HSE06 predicts that Ge1 K1 Mg3 P4 Rb1 (P2) (remark: doubtful: it includes the strain energy of another functional's geometry) has a ΔH<sub>mix</sub> relative to Rb<sub>2</sub>Mg<sub>3</sub>GeP<sub>4</sub> (C222) and K<sub>2</sub>Mg<sub>3</sub>GeP<sub>4</sub> (C222) of 0.275 meV per atom.